* a Si dangling bond (backed by three C) with As in place of the Si near the interface of nitrided SiO2 on the polar faces of 4H-SiC, 0.7 Å into the 4H-SiC from interface 1, the Si face, (0001), of 4H-SiC against nitrided SiO2: hybrid DFT (HSE06) (remark: one site in one model) net spin polarization N↑ − N↓ in charge state +2 0.00 μB, shortest interatomic distance from the As atom to a bonded neighbour, C, charge state +2 1.862 Å, intrinsic atomic orbital (IAO) partial charge of As in charge state +2 1.20 e
* amorphous indium gallium oxide with an atomic In:Ga ratio of 2:1, Ga atom (bonded to 4 O; 3.77 Å from the defect) at interstitial H (charge +1; as a hydroxyl; nearest metals In at 2.6 Å, In at 2.8 Å, In at 2.8 Å, Ga at 3.3 Å and In at 3.6 Å): HSE06 on r2SCAN geometries (remark: such values missed their lab check; a learned potential made the glass) NQCC C_Q for Ga-71 -19.2 MHz
* reaction Al(CH3)2Cl* → Al(CH3)2* + Cl* on Al-terminated RuAl(100) precovered with 2.5 (EtCp) per nm², lateral cell area: 1.61 nm²: rev-vdW-DF2 (remark: this method missed its lab check on clean surfaces' barriers; the saddle has no imaginary mode on a rigid slab; the layer rearranges into a higher form than its reference, and a lower one may exist; the search may have missed a lower arrangement of the layer) activation barrier relative to the adsorbed reactant 0.37 eV
* the aqueous oxidation of the Ge-Si bond of Ge(SiH3)F2-SiH3 (a cluster model of SiGe) by HO2⁻, 3 further explicit waters, etchant at 1 mol/L, a third alternative to the lowest path found, multistep oxidation: ωB97M-V/C-PCM//B3LYP-D4 (remark: this method missed its lab check; rough, as a constrained structure stands in for a saddle; ωB97M-V's barriers for Ge and SiGe are far above those from measured etch rates) effective activation Gibbs energy at 25 °C (maximum rise above the lowest preceding minimum, reactants included) 64.3 kJ mol⁻¹
* gaseous W(CO)5(PMe3)⁺, doublet, cation of: pentacarbonyl(trimethylphosphine)tungsten: ωB97X-D3(BJ) min. W-C distance (centre to ligand) 2.093 Å, longest center-to-ligand W–C distance 2.103 Å, W–P interatomic distance 2.517 Å, smallest ∠(C–W–C) 84 °, θ_max(C–W–C) 177 °, smallest C–W–P bond angle 87 °
* interstitial H in amorphous In2O3 (in cells of 150 atoms): DD-PBE0 (remark: a learned potential made the glass; not checked against measurements; some of its traps are shallow in r2SCAN, and may ionise in a larger cell) standard deviation of the (+1/-1) charge transition level over sites 0.33 eV, transition energy E(+1/-1), standard deviation over sites, after any downhill jump in each charge state 0.32 eV
* amorphous indium gallium oxide with an atomic In:Ga ratio of 1:5, O atom (bonded to 3 Ga; 3.87 Å from the defect) at interstitial H (charge -1; as H on metal; nearest metals Ga at 1.5 Å, Ga at 2.7 Å, Ga at 2.8 Å, Ga at 2.9 Å and Ga at 3.1 Å): DFT (r2SCAN) (remark: not checked against measurements; a learned potential made the glass; usually not the lowest form at this charge; without the cell's charged background, about 0.2 eV higher per unit of positive charge; with the core hole its sign may differ) initial-state contribution to the O 1s binding energy shift from the average over O atoms in the defect-free film -0.45 eV, initial-state O 1s core-level binding energy shift relative to the same atom in the defect-free structure -0.45 eV
* gaseous CrCp(NH2), name: amido(cyclopentadienyl)chromium: ωB97M-V//ωB97X-D3(BJ) energy of the optimised cation relative to the vertically ionised molecule -0.41 eV
* thermal ALD of CuAl2 on Al-terminated θ-CuAl2(001) from Cu(P(CH3)3)(acac), then AlH3(N(CH3)3), doses: 10 Pa for 2 s then 100 Pa for 10 s, with 5 s purges, acac: acetylacetonate: a mean-field microkinetic model on r2SCAN+rVV10//rev-vdW-DF2 (worse than guessing on published processes) (remark: this model missed its lab check; the precursor already loosens a ligand as it lands; the model has no sink for the precursor's carbon, so any that stays limits growth; saturation is unsure, as dense layers rebuild the surface; the cycles deposit an excess of the co-reactant's metal, with solid Al2O3 favoured; the co-reactant alone keeps depositing its own metal) net Al gain per ALD cycle at a substrate temperature of 200 °C 100000 atoms/nm², net Cu gain per ALD cycle at a substrate temperature of 200 °C 0.018 atoms/nm², net Al gain per ALD cycle at a substrate temperature of 400 °C 1e+07 atoms/nm², net Cu gain per ALD cycle at a substrate temperature of 400 °C 0.011 atoms/nm²
* amorphous Ga2O3, O atom (bonded to 3 Ga; 3.42 Å from the defect) at an O vacancy holding two H (charge +2; as one H on metal and a hydroxyl; the missing O was bonded to 3 Ga; nearest metals Ga at 1.9 Å, Ga at 2.3 Å, Ga at 2.5 Å, Ga at 2.7 Å and Ga at 2.9 Å): DFT (r2SCAN) (remark: not checked against measurements; a learned potential made the glass; without the cell's charged background, about 0.2 eV higher per unit of positive charge; with the core hole its sign may differ) initial-state contribution to the O 1s binding energy shift from the average over O atoms in the defect-free film 0.16 eV, initial-state O 1s core-level binding energy shift relative to the same atom in the defect-free structure -0.07 eV
* hexafluorobutadiene adsorbed on bare β-Si3N4(0001), molecular adsorption, coverage 0.67 nm⁻²: r2SCAN+rVV10 (remark: the surface is metastable, as it has a lower form; at best metastable, as a reacted form is lower in r2SCAN+rVV10) energy cost of deforming the surface to its adsorbed geometry 1.25 eV, adsorbate distortion energy 4.42 eV, E_int between the deformed adsorbate and surface -8.75 eV, non-local van der Waals contribution to the adsorption energy -0.46 eV
* added oxygen atom in amorphous VN, begun with parallel moments, mean over cells, at the most stable site: DFT (PBEsol) (remark: a most stable site has a host atom moved to another place, and a lower one may have been missed; a learned potential made the glass) r_min from O to the host 1.94 Å, first-shell coordination number of O 4
* vanadium aluminum carbide (V2AlC) [#194], nitrogen trapped by the vanadium vacancy, N coordination: 3 Al + 2 V, incl. E_f of the V vacancy, μ_N from N2(g), μ_V from elemental V: RPBE on rescaled r2SCAN geometries (remark: not checked against measurements) E_sol (no ZPE) 3.18 eV, E_sol incl. r2SCAN ZPE 3.22 eV
* product complex of the gas-phase silylation TaH3Cp2 + SiH4 → TaH3(SiH3)Cp + CpH, spin singlet: ωB97X-D3(BJ) H-Si Mayer bond index for the longer of the additional bonds between the reactant fragments 0.41, Hirshfeld group charge Q of the atoms originating from the first reactant 0.03 e
* molybdenum carbide (MoC) [#187], magnesium interstitial migration: DFT (r2SCAN) Q_Bader(Mg), lowest-energy state 1.53 e, magnetic moment of Mg in the lowest-energy state 0 μB, defect-induced volume change upon relaxation, lowest-energy state 14.8 Å3, shortest Mg-C distance in the lowest-energy state 1.88 Å, shortest Mg-Mo distance in the lowest-energy state 2.32 Å
* surface reaction SiCH3* + H* → CH4* + Si* on the W(110) surface: r2SCAN+rVV10//rev-vdW-DF2 (remark: not checked against measurements) energy change of the surface reaction, each species adsorbed on its own 1.07 eV